Rh(CH2CHCH2)2 adsorbed on Al/Rh-terminated RhAl(110) by rev-vdW-DF2 → shortest bond from adsorbate Rh to surface Al 2.39 Å, shortest bond from adsorbate Rh to surface Rh 2.72 Å, shortest bond from adsorbate C to surface Rh 2.20 Å, longest Rh-C bond length within the adsorbate 2.29 Å, Rh-H bond length within the adsorbate 1.80 Å, C-H bond length within the adsorbate 1.18 Å